Calculated properties

Sr10MnRu4O20 (space group I4/mmm, tetragonal) by r²SCAN+U -> average QTAIM charge of Sr 1.60 e, average QTAIM charge of Mn 1.94 e, average QTAIM charge of Ru 1.84 e, average QTAIM charge of O -1.26 e
SrCu(SeO3)2 (space group C2/c, monoclinic) by DFT (r2SCAN) -> average QTAIM charge of Sr 1.71 e, average QTAIM charge of Cu 1.17 e, average QTAIM charge of Se 2.03 e, average QTAIM charge of O -1.16 e
La3TeO6Cl3 (space group P63/m) by DFT (r2SCAN) -> average QTAIM charge of La 2.21 e, average QTAIM charge of Te 3.29 e, average QTAIM charge of Cl -0.75 e, average QTAIM charge of O -1.28 e
Y6PdSe3S2 (space group C2/m) by DFT (r2SCAN) -> average QTAIM charge of Y 1.73 e, average QTAIM charge of Pd -2.23 e, average QTAIM charge of Se -1.57 e, average QTAIM charge of S -1.73 e
La2CuIn8 (space group P4/mmm) by DFT (r2SCAN) -> average QTAIM charge of La 1.23 e, average QTAIM charge of Cu -0.36 e, average QTAIM charge of In -0.26 e
K3NaVCl6 (space group R-3c, rhombohedral) by r²SCAN+U+rVV10 -> average QTAIM charge of K 0.86 e, average QTAIM charge of Na 0.88 e, average QTAIM charge of V 1.43 e, average QTAIM charge of Cl -0.82 e
CuInHfTe2Se (space group Cmcm, orthorhombic) by r²SCAN+rVV10 -> average QTAIM charge of Cu 0.22 e, average QTAIM charge of In 0.65 e, average QTAIM charge of Hf 1.87 e, average QTAIM charge of Te -0.86 e, average QTAIM charge of Se -1.03 e
Mg3Rh2Si (space group Fd-3m) by DFT (r2SCAN) -> average QTAIM charge of Mg 1.50 e, average QTAIM charge of Rh -2.30 e, average QTAIM charge of Si 0.12 e